Simulation summary

Crystal	Space group	System	expt.	Theory	Remark	Surface energy per unit area [J m-2]
orthorhombic TiGeSi(110)	#22	d_slab = 6.4 Å	-	PET-OMat-S (machine-learned potential)	-	1.47
L10 FeNi(110)	-	d_slab = 5.3 Å	-	PET-OMat-S (machine-learned potential)	-	2.49
rock-salt TaC(110)	#225	d_slab = 9.4 Å	TaC (phase not stated): mean surface energy = 1.29 J/m² (1373 K)	SevenNet-0 (machine-learned potential)	-	2.76
orthorhombic ReTaS₂Te₂(110)	#44	d_slab = 15.3 Å	-	PBE	doubtful: it includes the strain energy of another functional's geometry	0.43
tetragonal GaLi₂PTe(110)	#123	d_slab = 7.6 Å	-	LDA	doubtful: it includes the strain energy of another functional's geometry	0.49
Ni2SiGe	Pmc21	(010) surface, 16.9 Å film	-	PBEsol	-	2.27
trigonal Ge₅C(112̄0)	#156	d_slab = 5.7 Å	-	PBEsol	-	0.55
tetragonal NiCoSi₄(110)	#141	d_slab = 3.8 Å	-	r²SCAN	doubtful: it includes the strain energy of another functional's geometry	1.69
orthorhombic ZrO₂(010)	#62	d_slab = 5.1 Å	ZrO2 (monoclinic, P21/c): mean surface energy = 2.9 J/m² (surface enthalpy, hydrated surface, averaged over facets, calorimetry on nanoparticles)	rigid-ion Morse (force field)	-	2.57
cubic Pt₃Gd(111)	#221	d_slab = 9.4 Å	-	PBEsol	-	1.75
cubic SnRbCsBr₆(110)	#216	d_slab = 7.9 Å	-	MACE-MPA-0 (machine-learned potential)	-	0.06
WMoGeSi3	Amm2	(010) surface, 6.9 Å film	-	LDA	doubtful: it includes the strain energy of another functional's geometry	2.49
α-PbO2-type SnO2	Pbcn	(001) surface, 5.3 Å film	-	LDA	-	1.67
trigonal ScInCu₂O₄(112̄0)	#164	d_slab = 6.6 Å	-	PBE	-	0.82
trigonal GeSiCSn(112̄0)	#156	d_slab = 3.7 Å	-	PBE	-	0.69
wurtzite CdSe(112̄0)	-	d_slab = 8.6 Å	-	PBEsol	-	0.30
trigonal HgCd₂SeTe₂(112̄0)	#156	d_slab = 9.0 Å	-	LDA	doubtful: it includes the strain energy of another functional's geometry	0.31
PtCuSn2	P-3m1	(11-20) surface, 6.2 Å film	-	PBE	doubtful: it includes the strain energy of another functional's geometry	1.08
brookite (TiO₂)	-	(010)-oriented surface, d_slab = 9.2 Å	TiO2 (brookite, Pbca): mean surface energy = 1 J/m² (calorimetry)	r²SCAN	doubtful: it includes the strain energy of another functional's geometry	1.19
tetragonal PdCoFe₂(110)	#123	d_slab = 5.7 Å	-	PBE	doubtful: it includes the strain energy of another functional's geometry	2.19
trigonal Ge₃C(112̄0)	#156	d_slab = 5.4 Å	-	vdW-DF-cx	doubtful: it includes the strain energy of another functional's geometry	0.62
tetragonal NbHfC₂(110)	#123	d_slab = 4.5 Å	-	r²SCAN	-	1.82
B2 FeCo(110)	#221	d_slab = 10.1 Å	-	PBE	-	2.31
A-type La₂O₃(0001)	-	d_slab = 6.2 Å	-	revPBE	doubtful: it includes the strain energy of another functional's geometry	0.49